First-principles data

formula & symmetry & theory & K$_0$ [GPa] \\
\hline
SrMgCu$_2$Ga$_2$ & P$\bar{3}$m1, No. 164 & DFT (PBEsol) & 63 \\
YAgS$_2$ & P$\bar{4}$2$_1$m, No. 113 & PET-OMat-S (machine-learned potential) & 64 \\
Cu$_2$ZrSTe$_2$ & C2/m, No. 12 & DFT (PBEsol) & 51 \\
KGeH$_3$ & P2$_1$/m, No. 11 & HSE06 hybrid DFT & 11 \\
Pd6Ge2S & P-62m & PET-OMat-S (machine-learned potential) & 140 \\
CaBiSbO$_4$ & Cm, No. 8 & SevenNet-l3i5 (machine-learned potential) & 36 \\
Zr$_6$Al$_2$InN$_3$ & Cmcm, No. 63 & PET-OMat-S (machine-learned potential) & 130 \\
Mg$_5$Ni & P4/mmm, No. 123 & PET-OMat-S (machine-learned potential) & 43 \\